First-principles data

LiSr₃IrO₆ (#167), La_Sr, 1/12 substitution by HSE06 (remark: doubtful: the cells may differ in a second way, such as a distortion that only some of them made, so their differences needn't come from the stated change) => DOS near EF (about ±0.4 eV) 0.064 states/eV per atom, spin polarization near EF -99.97 %
Zr₄CoAg (#124) by EAM (force field) => wavenumber of the lowest-lying optical phonon at the Brillouin zone centre (negative if imaginary) 71.36 cm⁻¹
Ba₂CuGa₃Ge₄ (#21), Zn_Ga (4-fold site), 1/9 substitution by PBEsol => energy of substitution -0.1 eV
Hf₂MoSi₂(100) (#127), 9.9 Å thick film by PBEsol => DOS near EF (about ±0.2 eV) 0.757 states/eV per atom